Simulation summary

Rb3GaS3 (space group C2/m), temperature: 300 by Boltzmann equation in PET-MAD, on a structure that the potential relaxed and DFT didn't => proportion of lattice thermal conductivity due to interband phonon tunnelling at 300 K (Boltzmann transport, machine-learned interatomic potential) 18 %, four-phonon scattering fraction for heat-carrying phonons at 300 K (BTE, MLIP) 10 %, mean free path above which phonons carry half of the heat at 300 K (Boltzmann transport, machine-learned potential) 12.4 nm
BiSbO3 (space group Pna21), temperature: 300 by Boltzmann equation in PET-MAD, on a structure that the potential relaxed and DFT didn't => proportion of lattice thermal conductivity due to interband phonon tunnelling at 300 K (Boltzmann transport, machine-learned interatomic potential) 25 %, four-phonon scattering fraction for heat-carrying phonons at 300 K (BTE, MLIP) 9 %, mean free path above which phonons carry half of the heat at 300 K (Boltzmann transport, machine-learned potential) 9.1 nm
KLaSe2 (space group R-3m), temperature: 300 by Boltzmann equation in PET-MAD, on a structure that the potential relaxed and DFT didn't => proportion of lattice thermal conductivity due to interband phonon tunnelling at 300 K (Boltzmann transport, machine-learned interatomic potential) 2 %, four-phonon scattering fraction for heat-carrying phonons at 300 K (BTE, MLIP) 15 %, mean free path above which phonons carry half of the heat at 300 K (Boltzmann transport, machine-learned potential) 20.1 nm
KZnGaP2 (space group P3m1), temperature: 300 by Boltzmann equation in PET-MAD, on a structure that the potential relaxed and DFT didn't => proportion of lattice thermal conductivity due to interband phonon tunnelling at 300 K (Boltzmann transport, machine-learned interatomic potential) 1 %, four-phonon scattering fraction for heat-carrying phonons at 300 K (BTE, MLIP) 17 %, mean free path above which phonons carry half of the heat at 300 K (Boltzmann transport, machine-learned potential) 23.1 nm